DFT results

LiBi2 (Cmcm), (010) surface, 22.9 Å film
functional: DFT (PBEsol)
work function: 3.98 eV

(11-20)-oriented Si2CGe surface (R3m), 5.3 Å thick layer
functional: PW91
work function: 4.93 eV

hcp Ge (P63/mmc), (0001) surface, 7.5 Å film
functional: DFT (PBEsol)
work function: 4.37 eV
observed: Ge (Fd-3m): work function 4.5 eV (contact potential)

(110)-oriented MgZnSe2 surface (P4/mmm), 13.6 Å thick layer
functional: DFT (PBE)
remark: doubtful: the k-mesh, or the interpolation on it, may be too coarse
work function: 5.01 eV

(001)-oriented B1 indium nitride surface, 9.3 Å thick layer
functional: DFT (PBEsol)
remark: doubtful
work function: 4.28 eV

(001)-oriented bcc tantalum surface, 14.8 Å thick layer
functional: rVV10
work function: 4.18 eV
observed: work function 4.15 eV (single crystal, (001) face)

CoNiGeSi (P21/m), (001) surface, 17.5 Å film
functional: DFT (PBE)
work function: 4.43 eV

NbWMo (Fmm2), (010) surface, 9.0 Å film
functional: DFT (PBE)
work function: 4.73 eV

LiFeN (P63mc), (11-20) surface, 4.4 Å film
functional: PW91
remark: doubtful
work function: 3.16 eV

(100)-oriented RuAl2 surface (I4/mmm), 9.4 Å thick layer
functional: DFT (PBE)
work function: 4.29 eV

La2CdSi (Amm2), (010) surface, 9.1 Å film
functional: PBE+D3(BJ)
work function: 2.88 eV

(001)-oriented MnP-type nickel monosilicide surface (Pnma), 11.3 Å thick layer
functional: r2SCAN+rVV10
work function: 4.59 eV
observed: NiSi (Pnma): work function 4.82 eV

Cu2Sb-type MnAlGe (P4/nmm), (100) surface, 7.7 Å film
functional: optB86b-vdW
work function: 4.71 eV

HfSnTe2Se2, ultrathin sheet
functional: HSE06 hybrid DFT
remark: doubtful: this k-mesh is coarse for a metal
work function: 5.59 eV

(100)-oriented TiNbO4 surface (Cmmm), 6.6 Å thick layer
functional: DFT (PBEsol)
work function: 4.70 eV

NbMoS4 (Cm), ultrathin sheet, N = 2 layers
functional: r2SCAN+D3(BJ)
work function: 6.23 eV